Simulation summary

## Co3AlSi5 [C2/c], (100) surface, 11.4 Å film
HSEsol results
mean density of states in a window of roughly ±0.2 eV centred on EF: 0.288 states/eV per atom